First-principles data

Sn in Cmcm, no. 63 (ε_biax = +1.5% in the (001) plane) was studied in r²SCAN, where its strain-induced change in total energy equals 4.511 meV/atom and its average in-plane normal stress (+ tensile, − compressive) equals 1.234 GPa.
LaLuCu₂O₅ in Cm, no. 8 (+2.4% [010] uniaxial strain) was studied in MACE-MPA-0 (machine-learned potential), where its strain-induced change in total energy equals 3.764 meV/atom and its axial stress under uniaxial loading (tensile positive) equals 3.805 GPa.
Within rev-vdW-DF2, Ba₂TlPCl₂ in P-6m2, no. 187 (-0.75% [1-100] uniaxial strain) is found to have a strain-induced change in total energy of 0.187 meV/atom and an axial stress under uniaxial loading (tensile positive) of -0.234 GPa.
Within SevenNet-0 (machine-learned potential), RuPdNi₂B₂ in Fmm2, no. 42 (ε_biax = -1.6% in the (010) plane) is found to have a strain-induced change in total energy of 4.260 meV/atom and an average in-plane normal stress (+ tensile, − compressive) of -4.105 GPa.
Within r²SCAN, PtZn₈ in I4/mmm, no. 139 ((001)-plane biaxial strain: +2%, cell clamped out of plane) (remark: doubtful) is found to have a strain-induced change in total energy of 7.625 meV/atom.
CaB₂F₈ in P-3m1, no. 164 (ε_biax = +1.6% in the (0001) plane) was studied in rev-vdW-DF2, where its strain-induced change in total energy equals 1.443 meV/atom and its average in-plane normal stress (+ tensile, − compressive) equals 1.332 GPa.
Within PET-OMat-S (machine-learned potential), Mg₃NbAu₄ in P4/mmm, no. 123 (ε_biax = +2% in the (001) plane) is found to have a strain-induced change in total energy of 2.386 meV/atom and an average in-plane normal stress (+ tensile, − compressive) of 1.100 GPa.
Within Stillinger-Weber (force field), ordered Cd₀.₇₅Hg₀.₂₅S in R3m, no. 160 (ε_biax = +2% in the (11-20) plane) is found to have a strain-induced change in total energy of 7.844 meV/atom and an average in-plane normal stress (+ tensile, − compressive) of 2.470 GPa.
anatase TiO2 in I41/amd (+1.12% shear strain between [001] and [100]) was studied in Buckingham (force field), where its strain-induced change in total energy equals 0.112 meV/atom and its shear stress equals 0.283 GPa.
C₂H₇N₃O₂ in P-1, no. 2 ((010)-plane biaxial strain: +2.4%, cell clamped out of plane) was studied in rVV10, where its strain-induced change in total energy equals 1.285 meV/atom and its average in-plane normal stress (+ tensile, − compressive) equals 1.009 GPa.
W4ReMo3Sn4 in Amm2 (+1.5% biaxial strain in the (100) plane, other dimensions held) was studied in PET-MAD-S 1.6 (machine-learned potential), where its strain-induced change in total energy equals 7.149 meV/atom and its average in-plane normal stress (+ tensile, − compressive) equals 3.928 GPa.
Within r²SCAN, Zr₂₇O₄₉ in P3m1, no. 156 (ε_biax = +1.6% in the (11-20) plane) is found to have a strain-induced change in total energy of 6.412 meV/atom and an average in-plane normal stress (+ tensile, − compressive) of 5.398 GPa.
Within MACE-MPA-0 (machine-learned potential), AuSbO₂ in R-3m, no. 166 ((0001)-plane biaxial strain: -3%, cell clamped out of plane) is found to have a strain-induced change in total energy of 14.90 meV/atom and an average in-plane normal stress (+ tensile, − compressive) of -4.891 GPa.
Within LDA, alpha-Li₃Sb (ε_biax = +1.2% in the (0001) plane) is found to have a strain-induced change in total energy of 1.656 meV/atom and an average in-plane normal stress (+ tensile, − compressive) of 1.169 GPa.
Within GGA-PBEsol, Pt₄Ag₃Sn in I4/mmm, no. 139 (ε_biax = +2.4% in the (110) plane) is found to have a strain-induced change in total energy of 14.70 meV/atom and an average in-plane normal stress (+ tensile, − compressive) of 5.975 GPa.
Ru₃Pd₃Al₅Sn in Cmm2, no. 35 (ε_biax = -0.5% in the (001) plane) was studied in MACE-MPA-0 (machine-learned potential), where its strain-induced change in total energy equals 0.623 meV/atom and its average in-plane normal stress (+ tensile, − compressive) equals -1.371 GPa.
BaPbTi2O6 in Amm2 (+1.6% uniaxial strain along [010]) was studied in GGA-PBEsol, where its strain-induced change in total energy equals 1.978 meV/atom and its axial stress under uniaxial loading (tensile positive) equals 3.301 GPa.
pyrite-type PbO₂ in Pa-3, no. 205 ((001)-plane biaxial strain: +1%, cell clamped out of plane) was studied in mBEEF, where its strain-induced change in total energy equals 1.999 meV/atom and its average in-plane normal stress (+ tensile, − compressive) equals 2.985 GPa.
Within TPSS, C49 ZrSi₂ (+2.25% [100] uniaxial strain) is found to have a strain-induced change in total energy of 5.009 meV/atom and an axial stress under uniaxial loading (tensile positive) of 4.351 GPa.
Within GFN1-xTB (tight binding), Nb11Ru in Immm (+3% uniaxial strain along [010]) is found to have a strain-induced change in total energy of 5.108 meV/atom and an axial stress under uniaxial loading (tensile positive) of 2.657 GPa.
Within WC, Cd₃STe₂ in Imm2, no. 44 (ε_biax = -3% in the (001) plane) is found to have a strain-induced change in total energy of 6.930 meV/atom and an average in-plane normal stress (+ tensile, − compressive) of -1.269 GPa.
Within rev-vdW-DF2, ordered Sn₀.₈Ge₀.₂S₀.₈Se₁.₂ in P3m1, no. 156 (+1.2% [0001] uniaxial strain) is found to have a strain-induced change in total energy of 0.145 meV/atom and an axial stress under uniaxial loading (tensile positive) of 0.287 GPa.
LaMnPtGe₂ in I-4m2, no. 119 ((001)-plane biaxial strain: -3%, cell clamped out of plane) was studied in GGA-PBEsol (remark: doubtful), where its strain-induced change in total energy equals 28.01 meV/atom.
Within r²SCAN+D3(BJ), CN6O in Pnma (+2.25% biaxial strain in the (001) plane) (remark: doubtful: the pseudopotential, basis or grid may have caused an error) is found to have a strain-induced change in total energy of 0.048 meV/atom and an average in-plane normal stress (+ tensile, − compressive) of 0.578 GPa.
Nb2SnReSe8 in Cm (+2.25% uniaxial strain along [010], other dimensions held) was studied in r²SCAN+rVV10, where its strain-induced change in total energy equals 4.391 meV/atom and its axial stress under uniaxial loading (tensile positive) equals 2.770 GPa.
SC16 GaAs (uniaxially strained by -4.5% along [111], zero transverse strain) was studied in GGA-PBEsol, where its strain-induced change in total energy equals 17.88 meV/atom and its axial stress under uniaxial loading (tensile positive) equals -6.371 GPa.
cubic perovskite SrSiO₃ ((001)-plane biaxial strain: -1.5%, cell clamped out of plane) was studied in rigid-ion Morse (force field), where its strain-induced change in total energy equals 6.957 meV/atom and its average in-plane normal stress (+ tensile, − compressive) equals -7.398 GPa.
La₃Ni₂S₆ in I4/mmm, no. 139 (ε_biax = +2.4% in the (001) plane) was studied in PET-OMat-S (machine-learned potential), where its strain-induced change in total energy equals 11.69 meV/atom and its average in-plane normal stress (+ tensile, − compressive) equals 3.476 GPa.
Within PET-OMat-S (machine-learned potential), MnCuCo₄Sn₂ in P4/mmm, no. 123 (ε_biax = +1.5% in the (001) plane) is found to have a strain-induced change in total energy of 1.426 meV/atom and an average in-plane normal stress (+ tensile, − compressive) of 1.251 GPa.
La₄Ti₃O₁₂ in R-3, no. 148 (under +5.4% shear between [11-20] and [1-100]) was studied in MACE-MPA-0+D3(BJ) (machine-learned potential), where its strain-induced change in total energy equals 9.650 meV/atom and its shear stress equals 4.698 GPa.
Within MS2, high-temperature hexagonal BaAl₂O₄ (+2.4% [0001] uniaxial strain) is found to have a strain-induced change in total energy of 4.979 meV/atom and an axial stress under uniaxial loading (tensile positive) of 4.672 GPa.
Within r²SCAN, TaPd₇ in I4/mmm, no. 139 (ε_biax = +3% in the (110) plane) (remark: doubtful) is found to have a strain-induced change in total energy of 27.73 meV/atom.